DFT results

* Hf3 S4 Se2 (P3m1, trigonal): rVV10 energy of formation -1.6 eV per atom
* Au2 Bi1 Na4 P1 (Amm2, orthorhombic): PET-OMat-S (machine-learned potential) bulk modulus 25 GPa
* Ga3 In1 P3 Sb1 (P3m1, trigonal), 3 GPa: PBEsol volume 22 Å³ per atom
* baddeleyite-type TiO$_{2}$, +3% [100]/[010] shear strain: DD-r²SCANH calculated band gap 4.0 eV [experiment: unstrained TiO2 (anatase, I41/amd): band gap = 3.2 eV (bulk)]
* Zr2Cu2GeSiAs2 (P-4m2): PBEsol lowest optical phonon at the zone centre (negative if imaginary) 98.46 cm⁻¹, resistivity from phonons at 300 K (in the basal plane) 13.69 μΩ cm, resistivity from phonons at 300 K (along c) 45.05 μΩ cm, electron-phonon coupling constant λ 0.154, electrons' mean free path at 300 K 19.70 nm
* Cl1 Hg1 I2 (P1, triclinic): HSEsol calculated band gap 2.8 eV
* TaCu2In (Fm-3m): r2SCAN (remark: without LO-TO splitting) top optical phonon 181 cm⁻¹
* Al1 Ga2 N4 Sc1 (P$\bar{4}$2m, tetragonal): mBJ hole mass (harmonic mean over directions) 1.671 m_e
* Ge5 Hf1 N8 (F$\bar{4}$3m, cubic): PBEsol static permittivity 18
* Cu2Al2Te2SeS (P1): PBEsol energy of formation -0.5 eV per atom
* Ba2Sb2S5 (P21/c): r2SCAN hole mass (harmonic mean over directions) 0.867 m_e
* C1 S1 Y2 (R3m, rhombohedral), -2.25% equibiaxial strain in (11$\bar{2}$0), other strain components zero: r2SCAN mean distance to the nearest neighbour 2.544 Å, shortest distance from S to its first shell of neighbours 2.787 Å, longest distance from S to its first shell of neighbours 2.826 Å